Simulation summary

## O_i in low-density a-InGaZnO4 (ρ = 5.53 g/cm³), at a site where it rests at charge 0 as a peroxide ion, with O bonded to Ga at 1.91 Å, Zn at 2.02 Å, and O bonded to Zn at 1.90 Å, In at 2.20 Å, Fermi level at the conduction band minimum, against ½O2
DD-PBE0 results
remark: a learned potential made the glass; not checked against measurements, and a related check on crystals missed; a single hole may be bound too weakly; one site in one model; includes a lasting rearrangement of the glass; a lower form of another sort isn't counted
formation energy in charge state -1: -0.11 eV

## amorphous SiO2 with 4.1×10¹⁴ OH/cm², reaction O-H* + Ru(dmbd)(CO)3 → O-Ru(CO)3(dmbd·H)* (Ru(dmbd)(CO)3 = tricarbonyl(2,3-dimethylbutadiene)ruthenium) at a full inhibitor layer of trimethoxy(propyl)silane (bound by Si(nPr)(OMe)3 + H* → SiC5H13O2* + CH4O; 2.8 per nm²), less one molecule per cell,, cell footprint 1.45 nm²
HSE06-D3(BJ)//r²SCAN+rVV10 results
remark: not checked against measurements; an unconfirmed saddle; one patch of a glass that a learned potential made; the slab has a lower form
transition-state energy relative to the separated reactants: 1.22 eV
transition-state energy relative to the adsorbed state: 2.15 eV